the aqueous-phase hydrolysis of the Si-O linkage by water in the Si(OH)2F-OSi(OH)3 cluster representing SiO2 (associative route in pure H₂O, 6 explicit waters in addition to the reactants) was studied in ωB97M-V/SMD//B3LYP-D4 (remark: this method missed its lab check), where its Gibbs free energy change from the separated reactants to the product complex at 25 °C equals 15.6 kJ mol⁻¹.
the breaking of the Sn-O bond in a cluster model of SnO2, Sn(OH)2F-OSn(OH)3, by aqueous H2O2 along a pathway that preserves the latter's O-O bond (microsolvated by 3 extra waters, 1 mol/L etchant, metal binds the entering ligand first) was studied in PBE0-D3(BJ)/SMD//B3LYP-D4 (remark: this method missed its lab check; includes the metal's uptake of water; the metal may hold too few waters; forms with a further bridge, which can be much lower, were left out), where its Gibbs free energy change from the separated reactants to the product complex at 25 °C equals -51.1 kJ mol⁻¹.
Within ωB97M-V/SMD//B3LYP-D4, the aqueous cleavage of the Sn-O bond of Sn(OH)3-OIn(OH)2(H2O) (a cluster model of an oxide of In, Ga, Zn or Sn, such as IGZO or ITO) by OH⁻ (3 further explicit waters, etchant at 1 mol/L, hydrolysis) (remark: this method missed its lab check; includes the metal's uptake of water; the metal may hold too few waters; forms with a further bridge, which can be much lower, were left out) is found to have a Gibbs free energy change from the separated reactants to the product complex at 25 °C of -101.1 kJ mol⁻¹.
the reaction of H2F3⁻(aq) with the low-k SiOCH model cluster Si(CH3)(OH)2-OSiH3 that cleaves the Si–O bond (1 M etchant, 3 more waters treated explicitly, associative channel) was studied in ωB97M-V/SMD//B3LYP-D4 (remark: this method missed its lab check), where its Gibbs free energy change from the separated reactants to the product complex at 25 °C equals 11.1 kJ mol⁻¹.
the rupture of the In–O linkage in [In(OH)3-OSi(OH)3]⁻, a cluster model of indium silicate, on reaction with OH⁻ under aqueous conditions (3 additional explicit water molecules, 1 M etchant, hydrolysis) was studied in LC-ωPBE-D3(BJ)/SMD//B3LYP-D4 (remark: this method missed its lab check; continuum solvation is poor at so high a charge; includes the metal's uptake of water; the metal may hold too few waters; forms with a further bridge, which can be much lower, were left out), where its Gibbs free energy change from the separated reactants to the product complex at 25 °C equals 14.2 kJ mol⁻¹.
Within LC-ωPBE-D3(BJ)/SMD//B3LYP-D4, the aqueous cleavage of the Sn-O bond of Sn(CH3)(OH)2-OSn(OH)2CH3 (a cluster model of a tin-oxo resist) by H2O2 (keeping its O-O bond) (microsolvated by 3 extra waters, 1 mol/L etchant, metal binds the entering ligand first) (remark: this method missed its lab check; includes the metal's uptake of water; the metal may hold too few waters; forms with a further bridge, which can be much lower, were left out) is found to have a Gibbs free energy change from the separated reactants to the product complex at 25 °C of 0.7 kJ mol⁻¹.
Si–Si bond scission by HF2⁻ in water for the silicon model cluster Si(SiH3)F2–SiH3 (1 M etchant, 4 more waters treated explicitly, associative channel) was studied in ωB97M-V/SMD//B3LYP-D4 (remark: this method missed its lab check), where its Gibbs free energy change from the separated reactants to the product complex at 25 °C equals -141.0 kJ mol⁻¹.
the aqueous cleavage of the Si-Ge bond of Si(OH)2-Ge on an edge of a ten-atom cage cut from silicon and capped with H, as on a (100) face, with Si elsewhere (a cluster model of SiGe) by water (associative route in pure H₂O, 3 explicit waters in addition to the reactants) was studied in r2SCAN-D4/SMD//B3LYP-D4 (remark: this method missed its lab check), where its Gibbs free energy change from the separated reactants to the product complex at 25 °C equals -52.1 kJ mol⁻¹.
Within ωB97M-V/SMD//B3LYP-D4, the cleavage of the Ga–P bond by HCl in water for the Ga(OH)2(H2O)-PH2 cluster model of GaP (microsolvated by 3 additional H2O, c(preassociated etchant) = 1 mol/L, entering ligand first adds to the metal center) (remark: this method missed its lab check; includes the metal's uptake of water; the metal may hold too few waters) is found to have a Gibbs free energy change from the separated reactants to the product complex at 25 °C of -46.7 kJ mol⁻¹.
the aqueous cleavage of the Ge-Ge bond of Ge(GeH3)3-GeH3 (a cluster model of germanium) by water (helped by H3PO4) (3 further explicit waters, etchant at 1 mol/L, direct path with no adduct) was studied in ωB97M-V/SMD//B3LYP-D4 (remark: this method missed its lab check; a structure keeps a stray imaginary mode), where its Gibbs free energy change from the separated reactants to the product complex at 25 °C equals 58.2 kJ mol⁻¹.
W–O bond cleavage in WO2(OH)-OWO2OH (WO3 cluster model) by acetic acid in aqueous solution (microsolvated by 3 extra waters, 1 mol/L etchant, metal binds the entering ligand first) was studied in PBE0-D3(BJ)/SMD//B3LYP-D4 (remark: this method missed its lab check; includes the metal's uptake of water; the metal may hold too few waters; forms with a further bridge, which can be much lower, were left out), where its Gibbs free energy change from the separated reactants to the product complex at 25 °C equals -3.6 kJ mol⁻¹.
Within LC-ωPBE-D3(BJ)/SMD//B3LYP-D4, the oxidative attack of aqueous H2O2, together with HF, on the Ge–Si bond of the SiGe model cluster Ge(OH)3-SiH3 (stepwise oxidation mechanism, with 3 additional explicit waters, etchant as a preformed complex at 1 M) (remark: this method missed its lab check) is found to have a Gibbs free energy change from the separated reactants to the product complex at 25 °C of -429.0 kJ mol⁻¹.
Within LC-ωPBE-D3(BJ)/SMD//B3LYP-D4, the oxidative attack of aqueous H2O2, together with HCl, on the Si–Ge bond of the SiGe model cluster SiH(OH)2-GeH3 (stepwise oxidation mechanism, with 3 additional explicit waters, etchant as a preformed complex at 1 M) (remark: this method missed its lab check) is found to have a Gibbs free energy change from the separated reactants to the product complex at 25 °C of -466.5 kJ mol⁻¹.
Within ωB97M-V/C-PCM//B3LYP-D4, the aqueous cleavage of the In-Sb bond of InCl2(H2O)-SbH2 (a cluster model of InSb) by water (3 further explicit waters, in pure water, hydrolysis) (remark: this method missed its lab check; includes the metal's uptake of water; the metal may hold too few waters) is found to have a Gibbs free energy change from the separated reactants to the product complex at 25 °C of 52.2 kJ mol⁻¹.
the aqueous cleavage of the Si-O bond of Si-OH at a corner of the cage Si4O6, whose other corners bear H (a cluster model of SiO2) by OH⁻ (1 M etchant, 3 more waters treated explicitly, associative channel) was studied in ωB97M-V/C-PCM//B3LYP-D4 (remark: this method missed its lab check), where its Gibbs free energy change from the separated reactants to the product complex at 25 °C equals -37.6 kJ mol⁻¹.
Within PBE0-D3(BJ)/SMD//B3LYP-D4, the aqueous cleavage of the Ti-O bond of Ti(OH)2F-OTi(OH)3 (a cluster model of TiO2) by HF2⁻ (3 further explicit waters, etchant at 1 mol/L, a path on which the metal first binds the new group) (remark: this method missed its lab check; includes the metal's uptake of water; the metal may hold too few waters; forms with a further bridge, which can be much lower, were left out) is found to have a Gibbs free energy change from the separated reactants to the product complex at 25 °C of -34.8 kJ mol⁻¹.